| Compound | Symmetry | Method | Result |
|---|---|---|---|
| P2Rb2Se6Zn | P-1, #2 | r2SCAN+rVV10 shifted to the HSE06 gap | index of refraction at 48° to the a-axis for a wavelength of 589 nm 2.34; refractive index for 589 nm light polarised at an angle of 26° to the b-axis 2.45; principal index of refraction at λ = 589 nm with vibration direction 9° from c 2.58 |
| MgCl2·H2O | Pnma, #62 | r2SCAN+rVV10 shifted to the HSE06 gap | index of refraction along a at a wavelength of 589 nm 1.66; refractive index n_b at 589 nm 1.64; refractive index at 589 nm for light polarized along c 1.65 |